* perovskite CaTiO3 with 2 Ca replaced by Ba and 2 Ti by Zr in a supercell of 8 formula units, 1 SQS cell, stress = 0: r²SCAN+rVV10 (remark: not checked against measurements; the perovskite cell's tilts and polarity may come from its cation order) formation energy relative to 0.75 perovskite CaTiO3 + 0.25 perovskite BaZrO3 211.5 meV per formula unit